DFT results

We ran MACE-MPA-0 (machine-learned potential) on Ni2CuTe4S2 [Cm] (remark: doubtful: it includes the strain energy of another functional's geometry) and found that its alloy formation enthalpy from the C2/m parent compounds Ni2CuTe6 and Ni2CuS6 is 21.62 meV/atom.